{"formula": "carbon-doped oxide (SiCOH) with one CH3 per Si (amorphous Si₂₂C₂₂O₃₃H₆₆ model)", "case": "reaction Si-O + NH3 → Si-NH2 + H-O of one molecule with one Si-O bond, at the bond with the most stable TS found", "xc": "r2SCAN on r2SCAN+rVV10 geometries", "remark": "barely checked against measurements; the glass is a bond-switching model; probably about 0.2 eV too low, to judge by coupled cluster on molecules", "E_a (from the molecule's lowest state next to the bond) [eV]": 1.17}
{"formula": "an O vacancy near the interface of amorphous Al2O3 on amorphous InGaZnO4", "case": "1.2 Å into the amorphous Al2O3 from interface 1, at a site bonded to 2 Al + 1 Ga", "xc": "TASK", "remark": "one site in one model; one charge is only metastable; includes a wider rearrangement of the stack; not converged with the cell's size; a lower structure may be missing; the same calculation in HSE06 missed its lab check", "Fermi level above the amorphous InGaZnO₄ VBM at which charge states +2 and +1 have equal formation energy [eV]": 3.06}
{"formula": "H interstitial defect in a low-density amorphous InGaZnO₄ network (4.75 g cm⁻³)", "case": "model 3 (168 atoms/cell)", "xc": "HSE06 + transition-state theory with r2SCAN prefactors", "remark": "a learned potential made the glass; the activation energy is too high, to judge by measurements", "activation energy of diffusion for the defect in the +1 charge state, 100–400 °C [eV]": 1.63, "log10 of the Arrhenius prefactor of the diffusivity in cm²/s for charge +1 between 100 and 400 °C": -1.4}
{"formula": "a shorted capacitor of polar (Pca21) Hf0.5Zr0.5O2 (001) between W(110) electrodes", "case": "10 cation planes thick, ordered alloy, bcc W strained to fit the film, abrupt single-domain model, polarization counted from cubic fluorite", "xc": "PBEsol on r2SCAN+rVV10 geometries", "remark": "the same calculation in r2SCAN+rVV10 missed its lab check; includes any change in the interface's bonding", "change in the interfacial barrier E_C − E_F on ferroelectric switching (P away from minus toward the electrode) [eV]": -0.33}
{"formula": "m-ZrO₂", "case": "Fᵢ-Ge_Zr pair, most stable geometry for each charge state", "xc": "HSE", "remark": "not checked against measurements", "lowest principal value of the elastic dipole tensor for q = -1, E_F = E_VBM (positive = expansive) [eV]": -11.2, "intermediate principal double-force moment of the defect (elastic dipole, positive = expansive), charge -1, Fermi level at the top of the valence band [eV]": -1.4, "most positive principal value of the elastic dipole tensor for charge state -1, Fermi level pinned at the VBM (positive for an expansive defect) [eV]": 5.5}
{"formula": "Si₃N₄ (amorphous, surface NH₂: 4.3 nm⁻², surface NH: 4.3 nm⁻²)", "case": "etch step (*N)3SiF + HF(g) + NH3(g) → (*N)2SiF2 + *NH + NH3(g) (HF breaking the Si-N back bond, with NH3 as the proton's relay), 1.16 nm² slab cell, reaction at the Si with starting bonds of 1.60 Å to F and 1.73, 1.76 and 1.78 Å to N, of which the 1.73 Å one is cleaved", "xc": "r2SCAN+rVV10", "remark": "this method missed its lab check on barriers; a higher saddle may lie on the way; its edge-sharing tetrahedra may be unusually reactive; one patch of a glass that a learned potential made; one site of one small amorphous model; other bonds change too; the surface is metastable, as it has a lower form", "energy barrier from the adsorbed reactants to the transition state [eV]": 1.29, "relative TS energy (separated reactants = 0) [eV]": -0.29, "E_a,rev (from an intermediate) [eV]": 0.77, "effective barrier (largest energy rise from an earlier to a later state along the pathway, including desorption) [eV]": 1.29}
{"formula": "amorphous indium zinc oxide with an atomic In:Zn ratio of 5:1", "case": "O atom (neighbours In at 2.10 Å (which has 5 O), In at 2.25 Å (4 O), In at 2.41 Å (6 O), In at 2.42 Å (6 O); 2.83 Å from the defect) at an O vacancy (charge +1; the missing O was bonded to 3 In; nearest metals In at 2.1 Å, In at 2.5 Å, In at 2.6 Å, In at 3.1 Å and In at 3.3 Å)", "xc": "HSE06 on r2SCAN geometries", "remark": "a learned potential made the glass; it may ionize in a larger cell; this form is never the stable one in HSE06", "s-orbital spin population in the atom's PAW sphere [electrons]": 0.010, "n_p↑ − n_p↓ within the atomic PAW sphere [electrons]": 0.079}
{"formula": "bare (110) face of tungsten", "case": "reaction HfCp(NMe2)3 → Hf(C5H5)(NMe2)2* + NMe2* (HfCp(NMe2)3 = (cyclopentadienyl)tris(dimethylamido)hafnium) at a full inhibitor layer of butyl(dimethylamino)dimethylsilane (bound by SiMe2(nBu)(NMe2) → SiC8H20N* + ½ H2; 2.0 per nm²), cell footprint 1.48 nm²", "xc": "rev-vdW-DF2//r2SCAN+rVV10", "remark": "not checked against measurements; from a constrained structure, not a true saddle", "E_TS − E(separated reactants) [eV]": 3.69, "E_a from the adsorbed state [eV]": 4.52, "change in transition-state energy on inhibition, inhibited minus uninhibited, most favourable site on each surface [eV]": 6.07}
{"formula": "SiMe3(NMe2) adsorbed on amorphous SiO2 with 2.1 OSiMe3 and 2.1 OH per nm²", "case": "molecular adsorption, coverage 0.69 nm⁻²", "xc": "RPBE-D3//r2SCAN+rVV10", "remark": "not checked against measurements; one small patch, and a learned potential made the glass; the surface is metastable, as it has a lower form", "E_ads (negative for stable adsorption) [eV]": -0.51}
{"formula": "clean RuAl(110)", "case": "O atom (bonded to C and Ti, and to Ru of the surface) of intact adsorbed Ti(OMe)4, coverage 1.00 × 10¹⁴ cm⁻²", "xc": "r2SCAN ΔSCF on r2SCAN+rVV10 geometries", "remark": "its lab check passed, but had no case like this", "binding energy of the O 1s photoemission line (zero at the Fermi level, calibrated using one measured line) [eV]": 531.10}
{"formula": "Cl/Ge(111)", "case": "reaction AsH3(g) + Cl* → AsH2* + HCl(g) (exchange with a surface group; the two bonds swap partners) at a surface Ge atom, cell cross-section 1.25 nm² parallel to the surface", "xc": "transition-state theory on r2SCAN+rVV10", "remark": "not checked against measurements", "log10 of the gas-surface reaction rate in s⁻¹ per free site at a reactant gas pressure of 1 Torr and 300 °C": -10.8, "log10 of the gas-surface reaction rate in s⁻¹ per free site at a reactant gas pressure of 1 Torr and 400 °C": -8.9, "log10 of the gas-surface reaction rate in s⁻¹ per free site at a reactant gas pressure of 1 Torr and 500 °C": -7.5}
{"formula": "fluorinated β-Ga₂O₃(010) with 11.6×10¹⁴ F/cm²", "case": "ligand transfer F* + Ga(CH3)3 → CH3* + GaF(CH3)2, which hands CH3 to a top Ga atom (originally bonded to 3 F and 2 O), simulation cell with a 1.37 nm² cross-section parallel to the surface", "xc": "HSE06-D3(BJ)//r2SCAN+rVV10", "remark": "not checked against measurements; a ligand has nearly transferred in the adsorbed state; the surface is metastable, as it has a lower form", "ΔE_ads before reaction (negative if bound) [eV]": -1.21}
{"formula": "H-covered Si₀.₅Ge₀.₅(100) surface (2×1, 1 H on each dimer atom)", "case": "etch step (*Ge)(*Si)Si(OH)2 + H2O(g) → (*Ge)Si(OH)3 + *SiH (H2O breaking the Si-Si back bond; once the site has reacted with 1 H2O), at the Si that starts bonded to O at 1.64, O at 1.65, Si at 2.36 and Ge at 2.41 Å, whose 2.36 Å bond breaks, 1.22 nm² cell", "xc": "r2SCAN+rVV10", "remark": "this method missed its lab check on barriers; one random arrangement of the alloy", "energy barrier from the adsorbed reactants to the transition state [eV]": 1.31, "relative TS energy (separated reactants = 0) [eV]": 0.80, "back-reaction barrier [eV]": 1.77}
{"formula": "initially unpassivated palladium (111) surface with hydrogen adsorbed to an areal density of 1.3 atoms/nm²", "case": "simulation cell with a 0.79 nm² cross-section parallel to the surface", "xc": "r2SCAN+rVV10", "remark": "from a provisional projection; its electronic state is in doubt; r2SCAN+rVV10's magnetism here may be an artefact", "⟨ICOHP⟩ of intact Pd–Pd back bonds, before modification, surface Pd sites taking up 1 added H [eV]": -0.91, "final-state average ICOHP of the unbroken back bonds to Pd of surface Pd atoms having 1 added H neighbours [eV]": -0.83}
{"formula": "•Ga≡N3 defect near the interface of Si₃N₄ on polar-face Al₀.₂₅Ga₀.₇₅N", "case": "0.6 Å into the Al0.25Ga0.75N from interface 1, the metal face, (0001), of Al0.25Ga0.75N against Si3N4, total charge 0, reaction: Ga• + H2O → Ga-OH + H", "xc": "RPBE + transition-state theory with a kT/h prefactor", "remark": "one path at one site in one model; the bonds that change differ from those named; a higher saddle may be missing; the products have a lower arrangement; not checked against measurements", "log10 k_−1 (k_−1 in s⁻¹, reverse step, ZPE-corrected) at 125 °C": 3.5, "log10 k_−1 (k_−1 in s⁻¹, reverse step, ZPE-corrected) at 400 °C": 7.5}
{"formula": "Si–Si bond scission by HF₂⁻ in water for the silicon model cluster SiH₂(OH)–Si(OH)₃", "case": "3 added explicit waters, c(etchant) = 1 mol/L, along the associative path", "xc": "ωB97M-V/SMD//B3LYP-D4", "remark": "this method missed its lab check; B3LYP-D4 and ωB97M-V disagree, so the saddle may be misplaced", "largest free energy barrier at 25 °C measured from the reactants or any preceding minimum [kJ/mol]": 73.0, "log10 of the reaction rate per bond in 1/s from the Eyring equation at 25 °C with 1 M etchant": 0.0, "decimal logarithm of the second-order Eyring rate coefficient per bond in dm³ mol⁻¹ s⁻¹ at 25 °C and infinite dilution": 0.0}
{"formula": "the reaction Mo((CH3)3CN)* → Mo* + (CH3)3CN* on Mo(321)", "xc": "harmonic transition-state theory on RPBE//rev-vdW-DF2", "log10 of the forward rate constant in s⁻¹ at 200 °C": 6.1, "log10 of the forward rate constant in s⁻¹ at 300 °C": 7.2, "log10 of the forward rate constant in s⁻¹ at 400 °C": 8.1, "log10 of the reverse rate coefficient in s⁻¹ per surface site at 300 °C, for unit coverages of the reacting species": 8.8}
{"formula": "the gas-phase ion-pair formation e⁻ + Rh(O)H → RhO⁺ + H⁻ + e⁻", "xc": "ωB97M-V//ωB97X-D3(BJ)", "remark": "not checked against measurements", "0 K thermochemical threshold energy [eV]": 10.29}
{"formula": "adsorbate-free monoclinic HfO₂(001) surface", "case": "ordered monolayer of the thiol C4H10S (R-SH → RS* + H*, R = butyl, H* on a surface anion), 2-molecule cell, 2.53 molecules/nm²", "xc": "rev-vdW-DF2", "remark": "this kind of calculation missed its lab check", "d_SAM (top uncoated-surface atom to top adsorbate atom, excl. H) [angstrom]": 4.3}
{"formula": "an isolated pair of neutral K and Ba atoms", "case": "lowest electronic state found, relative to the separate atoms", "xc": "scalar-relativistic r2SCAN", "remark": "not checked against measurements", "interatomic potential at 0.6 Å [eV]": 1029.6, "interatomic potential at 0.7 Å [eV]": 623.4, "interatomic potential at 0.8 Å [eV]": 403.8, "interatomic potential at 0.9 Å [eV]": 274.5, "interatomic potential at 1 Å [eV]": 190.7, "interatomic potential at 1.1 Å [eV]": 132.1}
{"formula": "InGaZnO4 (R3m) with Sn on 11.1% of the In sites (1.4×10²¹ cm⁻³)", "case": "crystal with Ga and Zn in separate layers, periodic array of neutral dopants, at the undoped r2SCAN lattice, no spin-orbit coupling", "xc": "LAK on r2SCAN geometries", "remark": "not checked against measurements", "Fermi energy E_F above the conduction-band minimum (CBM) [eV]": 1.303}
{"formula": "HfV₂H₄", "sg": "No. 88", "case": "r2SCAN-optimized geometry", "xc": "HSE", "areal ballistic conductance for transport normal to the (001) plane [×10¹⁵ S/m²]": 0.410, "areal ballistic conductance for transport normal to the (100) plane [×10¹⁵ S/m²]": 0.530, "areal ballistic conductance for transport normal to the (110) plane [×10¹⁵ S/m²]": 0.523, "areal ballistic conductance for transport normal to the (101) plane [×10¹⁵ S/m²]": 0.516, "areal ballistic conductance for transport normal to the (111) plane [×10¹⁵ S/m²]": 0.523}
{"formula": "HfZrO₄", "sg": "No. 7", "case": "point defect Cu_Hf, spin state with total moment 3 μB for defect charge +2 and 4 μB for defect charge +1, metastable form of the defect at charge +1", "xc": "HISS", "remark": "the same atoms are lower as another defect; one charge is never the lowest (negative U); such values missed their lab check", "free-to-bound emission linewidth at 0 K (electron capture in charge state +2) [eV]": 0.57}
{"formula": "amorphous Ga-Zn oxide (Ga:Zn = 5:1)", "case": "O atom (bonded to 3 Ga at 1.84 to 2.03 Å), defect-free, quenched sample 1", "xc": "LAK on r2SCAN geometries", "remark": "such values missed their lab check; a learned potential made the glass", "C_Q(¹⁷O) [MHz]": 5.01}
{"formula": "isolated neutral Co–Ta atom pair", "case": "state: lowest found, energy reference: free atoms", "xc": "scalar-relativistic MP2", "remark": "not checked against measurements; lacks spin-orbit coupling, which matters here; far from CCSD(T), as second order isn't enough", "interatomic potential at 1.2 Å [eV]": 36.27, "interatomic potential at 1.3 Å [eV]": 17.27, "interatomic potential at 1.4 Å [eV]": 6.092, "interatomic potential at 1.5 Å [eV]": 0.003, "interatomic potential at 1.6 Å [eV]": -3.494}
{"formula": "rutile SnO2", "sg": "P42/mnm", "case": "F migration by the vacancy mechanism, path: the lowest for long-range travel, on O's site, paired with a vacancy of O, charge +3", "xc": "HSE", "remark": "the pair may not be bound; not checked against measurements", "migration barrier [eV]": 1.54}
{"formula": "4H-SiC", "case": "V_Si-F_C pair, 4H polytype, charge -2, spin 1/2, on the hexagonal site of Si and the quasi-cubic site of C, about C1 symmetry, nucleus: Si with 4 C at 1.83 to 1.91 Å, 1.83 Å from the atom with the most spin", "xc": "HSE", "remark": "the isotropic part lacks core polarization", "²⁹Si A-tensor principal component of least magnitude [MHz]": 30.6, "median-magnitude eigenvalue of A(²⁹Si) [MHz]": 31.0, "²⁹Si A-tensor eigenvalue of greatest magnitude [MHz]": 33.1}
{"formula": "Ca₃Hf₂O₇", "sg": "No. 36", "xc": "DFT-LDA", "remark": "not checked against measurements", "static dielectric constant ε_0 (at 0 K)": 20.7}
{"formula": "Si on the Al site at the Σ3 (112)[11̄0] symmetric tilt grain boundary of CsCl-type NiAl", "case": "number of solute atoms per unit GB area = 4.98 nm⁻²", "xc": "r²SCAN", "d_min(Si-Ni) [angstrom]": 2.32, "d_min(Si-Al) [angstrom]": 2.58, "Bader-analysis charge state of the silicon solute (negative = electrons gained) [e]": -0.18, "normal expansion relative to the clean grain boundary [angstrom]": -0.06}
{"formula": "dissociative electron attachment to gas-phase SiHF₂Br yielding H⁻ and SiF₂Br", "xc": "PBE0-D3(BJ)//ωB97X-D3(BJ)", "remark": "not checked against measurements", "0 K thermochemical threshold energy [eV]": 3.26}
{"formula": "the gas-phase dissociative electron attachment e⁻ + GaH(NMe2) → Ga(NMe2) + H⁻", "xc": "PBE0-D3(BJ)//ωB97X-D3(BJ)", "remark": "not checked against measurements", "0 K thermochemical threshold energy [eV]": 0.72}
{"formula": "polar o-phase ZrO₂ with Si on 6.25% of cation sites, the dopants occupying neighbouring cation planes one after another, perpendicular to the Pca2_1 c axis", "case": "mechanically free, Zr₃₀Si₂O₆₄ cell, homogeneous polarization reversal along the pathway through the tetragonal polymorph", "xc": "r2SCAN+rVV10", "remark": "not checked against measurements", "energy offset of the reversed-polarization state from the starting state, without dopant migration [meV per formula unit]": -19.8, "half of the polarisation reversal 2P_s along the c-axis [μC cm⁻²]": 44.6}